Calculated properties

- β-MnS in F-43m: DFT-r2SCAN E_form -1.1 eV/atom; vs experimental value: formation enthalpy = -1.03 eV/atom (β, sphalerite, 298 K)
- rhombohedral sodium hydrogen difluoride in No. 166: DFT-r2SCAN E_form -2.4 eV/atom; vs experimental value: formation enthalpy = -216.6 kcal/mol (298 K)
- rhombohedral ThB2C in No. 166: DFT-r2SCAN E_form -0.6 eV/atom
- Bi5V2O12 in C2: r2SCAN+U E_form -1.7 eV/atom
- rhombohedral NbSr3NaO6 in No. 167: DFT-r2SCAN E_form -3.0 eV/atom
- Mg4CdTe5 in P3m1: r2SCAN+rVV10 E_form -0.9 eV/atom
- orthorhombic CdCu2SiSe2S2 in No. 42: DFT-r2SCAN E_form -0.6 eV/atom
- alpha-SrGeP2O8: DFT-r2SCAN E_form -2.5 eV/atom
- rock salt zinc(II) selenide: DFT-r2SCAN E_form -0.5 eV/atom; vs experimental value: ZnSe (F-43m): formation enthalpy = -163 kJ/mol (298 K)
- orthorhombic potassium calcium bromide in No. 62: r2SCAN+rVV10 E_form -2.2 eV/atom
- tetragonal Ba4SbAsO in No. 107: r2SCAN+rVV10 E_form -1.8 eV/atom
- monoclinic ordered Sn0.5Si0.5PO4 in No. 12: DFT-r2SCAN E_form -2.3 eV/atom
- rhombohedral TeSe2 in No. 166: r2SCAN+rVV10 E_form 0.0 eV/atom
- AgZnVO4 in I-4: DFT-r2SCAN E_form -1.8 eV/atom
- cubic Ag3SO4F in No. 215: DFT-r2SCAN E_form -1.0 eV/atom
- alpha′-alane: DFT-r2SCAN E_form -0.1 eV/atom; vs experimental value: AlH3 (R-3c): formation enthalpy = -0.031 eV/atom (298 K, calorimetry)
- CrNiP in P-62m: DFT-r2SCAN E_form -0.6 eV/atom
- rhombohedral VCr3InTe8 in No. 160: r2SCAN+rVV10 E_form -0.4 eV/atom
- monoclinic niobium tetrachloride in No. 12: r2SCAN+rVV10 E_form -1.6 eV/atom; vs experimental value: formation enthalpy = -694.5 kJ/mol (298 K)
- Zn(N3)2 in C2: DFT-r2SCAN E_form 0.4 eV/atom; vs experimental value: Zn(N3)2 (phase not stated): formation enthalpy = 52 kcal/mol (298.15 K)
- tetragonal Pd4Nb5As4 in No. 87: DFT-r2SCAN E_form -0.6 eV/atom
- monoclinic lithium copper pyrophosphate in No. 15: DFT-r2SCAN E_form -2.2 eV/atom
- triclinic AlAgSi3O8 in No. 2: DFT-r2SCAN E_form -2.7 eV/atom
- Ca2MnRhO6 in P21/m: r2SCAN+U E_form -2.2 eV/atom